Simulation summary

Within HSE06 on r2SCAN geometries, an O atom (bonded to 2 In and 1 Ga; 2.72 Å from the defect) at interstitial H (charge -1; as H on metal; nearest metals In at 1.8 Å, Ga at 2.1 Å, Ga at 3.1 Å, Ga at 3.4 Å and Ga at 3.7 Å) in amorphous indium gallium oxide with an atomic In:Ga ratio of 1:2 (remark: such values missed their lab check; a learned potential made the glass; usually not the lowest form at this charge) is found to have a ¹⁷O C_Q of 7.07 MHz.
Within r2SCAN + Landauer transport, the aluminum-rich antiphase boundary in CsCl-type OsAl lying on (1 1 1) with a phase shift of 1/2[1 -1 1] (remark: this method missed its lab check on pure metals' clean boundaries) is found to have a resistance–area product (RA) of 1.37 fΩ m², a mean probability of electron backscattering at the interface of 65.4 % and a Landauer conductance per unit area of 0.4782 ×10¹⁵ S/m².
A Ga atom (bonded to 5 O; 2.77 Å from the defect) at an O vacancy holding two H (charge 0; as two H on metals; the missing O was bonded to 2 Ga and 1 Zn; nearest metals Ga at 1.9 Å, Zn at 1.9 Å, Ga at 2.2 Å, Ga at 2.8 Å and In at 3.6 Å) in amorphous In-Ga-Zn oxide (In:Ga:Zn = 2:1:1) was studied in HSE06 on r2SCAN geometries (remark: such values missed their lab check; a learned potential made the glass; includes a lasting rearrangement of the glass; the sign means little, as η is near 1), where its NQCC C_Q for Ga-71 equals 8.1 MHz.
Within r2SCAN+rVV10, a CoAl(001)/BaTiO3(001)/CoAl(001) capacitor (P4mm film, Co-terminated electrodes) under short-circuit boundary conditions (16 cation planes thick, ending in TiO2 below and BaO above, CsCl-type CoAl strained to fit the film, abrupt single-domain model, polarized away from the top interface, planes counted from the interface that the polarization points away from) (remark: not checked against measurements) is found to have an electronic density of states D(EF) in cation layer 13 of 0.00042 per eV per cation, an electronic density of states D(EF) in cation layer 14 of 0.049 per eV per cation, an electronic density of states D(EF) in cation layer 15 of 0.0063 per eV per cation and an electronic density of states D(EF) in cation layer 16 of 0.24 per eV per cation.
The reaction GeH3* → GeH2* + H* (decomposition of an adsorbed fragment; the group's H moves to a surface Ge atom that is three or more bonds from its site, and its Ge atom bonds to a surface Ge atom that is two bonds from its site) at the two atoms of one dimer (Ge-GeH3 and Ge-H) on Ge monolayer on Si(001)-(2×1), bare except at the reaction site (cell cross-section 2.36 nm² parallel to the surface) was studied in r2SCAN+rVV10 (remark: not checked against measurements), where its ΔEr (product at best site found) equals -0.50 eV.
Within rev-vdW-DF2, SiHN(CH3)2* → N(CH3)2* + SiH* over the Si-terminated (011) facet of RhSi (MnP-type structure, b < a < c) (remark: not checked against measurements) is found to have a ΔE_rxn (species adsorbed separately) of 0.56 eV.
Within r2SCAN-D4//ωB97X-D3(BJ), O atom elimination from CoOCl2 upon gas-phase electron capture to leave the CoCl2⁻ anion (remark: not checked against measurements) is found to have a thermochemical threshold Eth(0 K) of 0.36 eV.
wurtzite GaN with Sc on 50% of the cation sites ((0001) film at +2% biaxial strain, one quasi-random Ga24Sc24N48 cell) was studied in DFT (PBEsol) (remark: the same calculation in r2SCAN+rVV10 missed its lab check), where its high-frequency relative permittivity ε∞ perpendicular to c equals 6.55 and its ε∞ (E ∥ c) equals 6.94.